SnGeTe2 [Pm] was studied in r2SCAN+rVV10, where its field gradient Vzz (Sn) equals -0.92 ×10²¹ V/m², its field gradient's asymmetry (Sn) equals 0.60, its field gradient Vzz (Ge) equals -2.24 ×10²¹ V/m², its field gradient's asymmetry (Ge) equals 0.06, its quadrupole coupling size (Ge) equals 10.6 MHz and its highest NQR line (Ge) equals 1.77 MHz.
MgCu3 [I4/mmm] was studied in r2SCAN, where its states at the Fermi level equals 0.29 per eV per atom.